{"formula": "aluminum nitride", "case": "(Hf_Al + Vac_Al) complex, charge 0, spin 1, about Cs symmetry, nucleus: N with 3 Al at 1.87 to 1.89 Å, with the most spin, mean of 2 alike", "xc": "r²SCAN on HSE06 geometries", "¹⁴N nuclear quadrupole coupling constant [MHz]": 5.38, "∫(ρ↑ − ρ↓) dV over the atom's Voronoi cell [electrons]": 0.811}